Computed values

LaRhNiGa2 (P4/nmm, No. 129), (100) face, 4.3 Å film / r²SCAN+rVV10 (remark: doubtful) / density of states within about 0.2 eV of the Fermi energy: 0.475 states/eV per atom
Ag7Cu2 (C2/m, No. 12) / EAM (force field) / V/N: 15.9 A^3/atom